Simulation summary

formula & space group & functional & unscreened plasma energy of free electrons [eV] & least unscreened plasma energy over polarisations [eV] & lowest plasmon [eV] & sunlight absorbed by an opaque piece [%] & daylight through a 10 nm film [%] & width of hyperbolic range [eV] \\
\hline
Nb6FeAl2 & No. 189 & DFT (r2SCAN) & 3.66 & 2.31 & 19.33 & 40 & 17 & 0.00 \\
NbIn2 & P4/mmm & DFT (r2SCAN) & 4.31 & 1.97 & 14.15 & 46 & 24 & 0.21 \\